formula  symmetry  system  functional  remark  result  experiment
Nb6Cu3Ag  No. 38  -  BLYP  -  DOS within ~0.2 eV of EF 0.629 states/eV per atom  -
RbAgBr2  No. 129  -  DFT (r2SCAN)  -  ΔHf -1.30 eV per atom  -
MnTe (manganese monotelluride)  No. 36  +1.6% strain applied along the [100] axis  hybrid DFT (HSE06)  -  calculated E_gap 3.00 eV  unstrained MnTe (NiAs type, P63/mmc): band gap 1.3 eV (bulk crystal)
WPd3  No. 139  -  PET-OMat-S (machine-learned potential)  -  average volume per atom 15.1 Å³ per atom  -
AgBiTe2 (silver bismuth ditelluride)  No. 166  -  PET-OMAD-S (machine-learned potential)  -  Voigt–Reuss–Hill shear modulus 18.17 GPa; Hill Young's modulus EH 48.67 GPa; c11 77.01 GPa; c12 35.36 GPa; c13 42.94 GPa; c33 58.73 GPa  -
Zn3Se2S  No. 36  -  DFT (PBEsol)  -  average lattice thermal conductivity at 300 K 14.33 W/m·K; directionally averaged lattice thermal conductivity at 300 K without isotope scattering 14.88 W/m·K  -
SrAlZn2Si2  No. 164  constrained to the SrMgZn2Si2 lattice  BEEF-vdW  -  DOS within ~0.2 eV of EF 0.265 states/eV per atom  -
ScSi2 (scandium disilicide)  No. 63  -  DFT (PBEsol)  -  lowest ω_opt(Γ) (< 0 if imaginary) 160.1 cm^-1  -
Ti2Sn3S10  P-3m1  -  HSE06+D3(BJ)  -  ΔHf -0.98 eV per atom  -
BiSbO4 (bismuth antimonate)  No. 8  -  DFT (r2SCAN)  -  ΔHf -1.37 eV per atom  -
SrCaCd  No. 129  -  DFT (r2SCAN)  -  ρ 3.533 g/cm^3; average nearest-neighbor distance 3.378 Å; cell parameter a 5.042 Å; c lattice constant 8.878 Å; average of the 9 shortest interatomic distances from the Cd site 3.517 Å  -
NaInSe2  C2  -  DFT (PBEsol)  -  ΔHf -0.76 eV per atom  -
VTiCN  No. 166  -  SevenNet-l3i5 (machine-learned potential)  without LO-TO splitting  maximum zone-center phonon frequency (no LO-TO splitting) 673 cm^-1  -
ScSeCl  No. 216  -  SevenNet-0+D3(BJ) (machine-learned potential)  -  average volume per atom 21.8 Å³ per atom  -
Co2Al3  No. 139  -  DFT (PBEsol)  -  magnetic moment per atom 0.20 μB/atom  -
RbAu3Si  No. 160  -  DFT (LDA)  -  average volume per atom 22.2 Å³ per atom  -